Computed values

Calculations on H_i near the a-Al2O3/a-SiO2 interface (z = 3.5 Å into a-SiO2 (z = 0 at interface 2), nearest bonded atoms 1 O at q = +1 and 2 Al at q = -1, εF = ε_VBM of a-Al2O3, μ set by molecular H2) with HSE06 (remark: one site in one model; not checked against measurements) yield an E^f (q = 0) of 2.28 eV.
With rev-vdW-DF2, we obtain for Co(0001) with adsorbed CH3CH(C)NC(CH3)O (remark: this method missed its lab check) a formation energy with CH4(g), NH3(g), H2O(g) and H2(g) as reference species of 4.61 eV.
Calculations on interstitial Cl in amorphous In-Zn oxide (In:Zn = 5:1) (at a site where it rests at charge -1 as a chloride ion, with Cl bonded to In at 2.64 Å, In at 2.92 Å, Fermi level at the conduction band minimum, against ½Cl2) with r2SCAN (remark: a learned potential made the glass; not checked against measurements; one site in one model) yield a defect formation energy E^f[X^q] for q = -1 of 0.02 eV.
With rev-vdW-DF2, we obtain for CoCp adsorbed on Si-terminated CoSi2(111) precovered with 16.1 Si per nm² (1.12 nm² cell) (remark: this method missed its lab check on clean surfaces) a formation energy with Co(s), CH4(g) and H2(g) as reference states of 4.45 eV and a weakening of adsorption relative to the clean surface (positive if weaker) of 0.39 eV.
Calculations on SiHN(CH3)2 on the Si-terminated (111) surface of C54-phase TiSi2 with RPBE//rev-vdW-DF2 (remark: the same calculation in rev-vdW-DF2 missed its lab check) yield a formation energy with CH4(g), NH3(g), SiH4(g) and H2(g) as reference species of 1.88 eV.
Calculations on Ta(N(CH3)2)3(NH) adsorbed on N-terminated ε-TaN(10-11) with RPBE//rev-vdW-DF2 (remark: the same calculation in rev-vdW-DF2 missed its lab check) yield a formation energy relative to Ta(s), CH4(g), NH3(g) and H2(g) of 3.89 eV.
With DD-PBE0, we obtain for chlorine substituting for oxygen in amorphous indium gallium zinc oxide (In:Ga:Zn = 3:1:1) (O site, pre-defect bonds 2.00/2.06 Å to Zn and 2.12/2.21 Å to In, EF = EC, vs. ½Cl2 and ½O2) (remark: a learned potential made the glass; not checked against measurements; one site in one model) a defect formation energy E^f[X^q] for q = +1 of 1.80 eV.
Calculations on adsorbed CNH on Al/Sc-terminated Al3Sc(111) with rev-vdW-DF2 (remark: this method missed its lab check) yield a formation energy (gas-phase references: CH4, NH3, H2) of 1.92 eV.
Calculations on Me-amd adsorbed on Al/Rh-terminated RhAl(110) (Me-amd: N,N'-dimethylacetamidinate) with optB88-vdW//rev-vdW-DF2 (remark: the same calculation in rev-vdW-DF2 missed its lab check) yield a formation energy (gas-phase references: CH4, NH3, H2) of 3.02 eV.
Calculations on CHNH on the Si-terminated (10-12) surface of NbSi2 with optB88-vdW//rev-vdW-DF2 (remark: the same calculation in rev-vdW-DF2 missed its lab check) yield a formation energy (gas-phase references: CH4, NH3, H2) of 0.85 eV.
With r2SCAN+rVV10//rev-vdW-DF2, we obtain for SiCl2F/PtSi(011), Si-terminated, axes b < a < c (remark: the same calculation in rev-vdW-DF2 missed its lab check) a formation energy with HF(g), SiH4(g), HCl(g) and H2(g) as reference species of -4.17 eV.
Calculations on CH2C(C)CH(ads) on O-precovered Ru(0001) with an O areal density of 3.9 × 10^14 cm⁻² (lateral cell area: 1.02 nm²) with RPBE//rev-vdW-DF2 (remark: the same calculation in rev-vdW-DF2 missed its lab check on clean surfaces) yield a formation energy ΔEf with respect to gaseous CH4 and H2 of 6.19 eV and a weakening of adsorption relative to the clean surface (positive if weaker) of 0.78 eV.